First-principles data

DFT-HSE06 run on tetragonal Cs₂GeCl₅Br (I4mm), (100) face, t_film = 3.7 Å finished: ionization potential = 7.3 eV
DFT-HSE06 run on NaPSe3 (C2/m), (110) surface, 12.0 Å film finished: ionization potential = 6.2 eV
HSE12s run on orthorhombic CsAu₂P (Cmcm), (010) face, t_film = 14.4 Å finished: ionization potential = 3.5 eV
DFT-PBEsol run on rhombohedral SrMgSe₂ (R-3m), (11-20) face, t_film = 10.3 Å finished: ionization potential = 4.3 eV
r²SCAN+rVV10+SOC run on monoclinic ordered Hf₀.₈Zr₀.₂S₀.₈Se₁.₂ (Cm), atomically thin sheet, layer number N = 1 finished: ionization potential = 6.0 eV
DFT-r2SCAN run on cubic CsInBr₃ (Fm-3m), (110) face, t_film = 16.1 Å finished: ionization potential = 5.5 eV
PBEsol+D3(BJ) run on monoclinic Sb₂SSeI₂ (Pm), atomically thin sheet, 2-layer stack (remark: doubtful) finished: ionization potential = 5.6 eV
BEEF-vdW run on hexagonal ordered CaCuP₀.₅As₀.₅ (P-6m2), (11-20) face, t_film = 6.1 Å finished: ionization potential = 4.4 eV
HSEsol run on Cs₂KI₃, (11-20)-oriented film, ~10 Å slab cut parallel to {110} of the cubic parent structure, with Rb occupying the outermost Cs sites finished: ionization potential = 6.0 eV
DFT-PBEsol run on orthorhombic KTl₂Br₃ (Immm), (010) face, t_film = 9.8 Å finished: ionization potential = 5.4 eV
HSE12s run on RuIr2Cu2Al4 (I-4m2), (100) surface, 4.0 Å film finished: ionization potential = 4.5 eV
HSE06+D3(BJ) run on orthorhombic Sb₃AsS₆ (Pmc2₁), atomically thin sheet, 2-layer stack (remark: doubtful) finished: ionization potential = 6.0 eV